Calculated properties

| Compound | Space group | Theory | Average volume per atom [Å^3/atom] |
|---|---|---|---|
| CaAg$_4$Sb$_2$ | R$\bar{3}$m | r²SCAN | 22.3 |
| RbB$_2$F$_7$ | P$\bar{4}$2$_1$m | r²SCAN+rVV10 | 13.5 |
| Sc2GaC | P63/mmc | r²SCAN | 17.2 |
| BaIn$_2$H$_2$ | P$\bar{3}$m1 | r²SCAN | 21.4 |